Calculated properties

formula & symmetry & system & functional & remark & result \\
\hline
tetragonal Hf2AuIn & I4/mmm, No. 139 & - & TPSS & - & density of states within about 0.4 eV of the Fermi level 0.851 states/eV per atom \\
LaIrPdSb2 & P4/nmm & - & GGA-PBEsol & - & density of states within about 0.4 eV of the Fermi level 0.432 states/eV per atom \\
monoclinic MnRuAs2P2 & P2/m, No. 10 & periodic 1/1 multilayer & PBEsol+SOC & - & density of states within about 0.4 eV of the Fermi level 0.360 states/eV per atom; largest spin moment on one atom 1.095 μB; largest orbital moment on one atom, in size 0.026 μB \\
PbGe3C & Imm2 & - & GGA-PBEsol & doubtful & density of states within about 0.4 eV of the Fermi level 0.258 states/eV per atom \\